Computed values

reduced-density amorphous InGaZnO4 (ρ = 5.24 g cm⁻³), O atom (bonded to 1 In, 1 Ga and 1 Zn; 2.98 Å from the defect) at interstitial H (charge +1; as a hydroxyl; nearest metals Ga at 2.4 Å, In at 2.6 Å, Zn at 3.2 Å, Zn at 3.4 Å and Ga at 3.8 Å) / LAK on r²SCAN geometries (remark: such values missed their lab check; a learned potential made the glass; the structure isn't a minimum in HSE06) / quadrupole coupling C_Q of ¹⁷O: 5.54 MHz